Calculated properties

When Al(C2H5)F2 adsorbed on Al/Rh-terminated RhAl(110) is calculated with detailed balance with unit sticking on rev-vdW-DF2 (remark: this method missed its lab check on binding energies), the log10(k_des/s⁻¹) at 200 °C is -1.8, the log10(k_des/s⁻¹) at 300 °C is 1.7 and the log10(k_des/s⁻¹) at 400 °C is 4.0.
We ran detailed balance with unit sticking on rev-vdW-DF2 on Rh(C2H4)2Cp adsorbed on Rh(211) (remark: this method missed its lab check on binding energies; some starts fell apart, so it may be short-lived) and found that its log10(k_des/s⁻¹) at 200 °C is -12.9, its log10(k_des/s⁻¹) at 300 °C is -7.4 and its log10(k_des/s⁻¹) at 400 °C is -3.5.
We ran detailed balance with unit sticking on rev-vdW-DF2 on HCl(ads) on Si-terminated WSi2(112), tetragonal phase (remark: this method missed its lab check on binding energies) and found that its log10(k_des/s⁻¹) at 200 °C is 11.5, its log10(k_des/s⁻¹) at 300 °C is 11.9 and its log10(k_des/s⁻¹) at 400 °C is 12.1.
We ran detailed balance with unit sticking on r²SCAN+rVV10//rev-vdW-DF2 on the SiH2Br2 adsorbate on (021)-oriented C49 TiSi2 terminated by its Si plane (lattice constants a < c < b) (remark: the same calculation in rev-vdW-DF2 missed its lab check on binding energies; some starts fell apart, so it may be short-lived) and found that its log10(k_des/s⁻¹) at 200 °C is 12.8, its log10(k_des/s⁻¹) at 300 °C is 13.3 and its log10(k_des/s⁻¹) at 400 °C is 13.6.
We ran detailed balance with unit sticking on RPBE//rev-vdW-DF2 on AlHBr2 on the mixed aluminum/scandium-terminated Al3Sc (111) surface (remark: the same calculation in rev-vdW-DF2 missed its lab check on binding energies; some starts fell apart, so it may be short-lived) and found that its log10(k_des/s⁻¹) at 200 °C is 6.2, its log10(k_des/s⁻¹) at 300 °C is 7.9 and its log10(k_des/s⁻¹) at 400 °C is 9.1.
We ran detailed balance with unit sticking on optB88-vdW//rev-vdW-DF2 on OCHNCO/Cu(111) (remark: the same calculation in rev-vdW-DF2 missed its lab check on binding energies) and found that its log10(k_des/s⁻¹) at 200 °C is 8.9, its log10(k_des/s⁻¹) at 300 °C is 10.5 and its log10(k_des/s⁻¹) at 400 °C is 11.5.
We ran detailed balance with unit sticking on optB88-vdW//rev-vdW-DF2 on HCl adsorbed on Ru/Si-terminated CsCl-type RuSi(110) (remark: the same calculation in rev-vdW-DF2 missed its lab check on binding energies) and found that its log10(k_des/s⁻¹) at 200 °C is 11.9, its log10(k_des/s⁻¹) at 300 °C is 12.2 and its log10(k_des/s⁻¹) at 400 °C is 12.4.
When AlF3 on the mixed aluminum/nickel-terminated NiAl (110) surface is calculated with detailed balance with unit sticking on r²SCAN+rVV10//rev-vdW-DF2 (remark: the same calculation in rev-vdW-DF2 missed its lab check on binding energies), the log10(k_des/s⁻¹) at 200 °C is -5.9, the log10(k_des/s⁻¹) at 300 °C is -2.0 and the log10(k_des/s⁻¹) at 400 °C is 0.8.
When C2H2/Mo(110) is calculated with detailed balance with unit sticking on RPBE//rev-vdW-DF2 (remark: the same calculation in rev-vdW-DF2 missed its lab check on binding energies), the log10(k_des/s⁻¹) at 200 °C is -18.9, the log10(k_des/s⁻¹) at 300 °C is -12.6 and the log10(k_des/s⁻¹) at 400 °C is -8.2.
When CH3I* on Al-terminated RuAl(100) is calculated with detailed balance with unit sticking on rev-vdW-DF2 (remark: this method missed its lab check on binding energies), the log10(k_des/s⁻¹) at 200 °C is 10.0, the log10(k_des/s⁻¹) at 300 °C is 10.7 and the log10(k_des/s⁻¹) at 400 °C is 11.2.
We ran detailed balance with unit sticking on optB88-vdW//rev-vdW-DF2 on CH3CH2CHCH2/Ru(10-11) (remark: the same calculation in rev-vdW-DF2 missed its lab check on binding energies) and found that its log10(k_des/s⁻¹) at 200 °C is 0.4, its log10(k_des/s⁻¹) at 300 °C is 3.4 and its log10(k_des/s⁻¹) at 400 °C is 5.5.
When IrH(PF3)4/Ir(111) is calculated with detailed balance with unit sticking on r²SCAN+rVV10//rev-vdW-DF2 (remark: the same calculation in rev-vdW-DF2 missed its lab check on binding energies; some starts fell apart, so it may be short-lived), the log10(k_des/s⁻¹) at 200 °C is 8.1, the log10(k_des/s⁻¹) at 300 °C is 9.7 and the log10(k_des/s⁻¹) at 400 °C is 10.8.
When HCN on Al-terminated θ-CuAl2(001) is calculated with detailed balance with unit sticking on optB88-vdW//rev-vdW-DF2 (remark: the same calculation in rev-vdW-DF2 missed its lab check on binding energies; the surface itself rearranges), the log10(k_des/s⁻¹) at 200 °C is -2.2, the log10(k_des/s⁻¹) at 300 °C is 1.2 and the log10(k_des/s⁻¹) at 400 °C is 3.5.
We ran detailed balance with unit sticking on rev-vdW-DF2 on Cl(ads) on TiN(100), N/Ti-terminated (remark: this method missed its lab check on binding energies) and found that its log10(k_des/s⁻¹) at 200 °C is -27.7, its log10(k_des/s⁻¹) at 300 °C is -20.4 and its log10(k_des/s⁻¹) at 400 °C is -15.3.
When surface-bound Al(CH3CH(CH2)CH3)2F on Al3Ta(110) with aluminum termination is calculated with detailed balance with unit sticking on rev-vdW-DF2 (remark: this method missed its lab check on binding energies), the log10(k_des/s⁻¹) at 200 °C is -0.7, the log10(k_des/s⁻¹) at 300 °C is 2.7 and the log10(k_des/s⁻¹) at 400 °C is 5.1.
When Al(CH3)2Cp adsorbed on Al/Co-terminated CoAl(110) is calculated with detailed balance with unit sticking on rev-vdW-DF2 (remark: this method missed its lab check on binding energies; some starts fell apart, so it may be short-lived), the log10(k_des/s⁻¹) at 200 °C is -0.1, the log10(k_des/s⁻¹) at 300 °C is 3.5 and the log10(k_des/s⁻¹) at 400 °C is 6.0.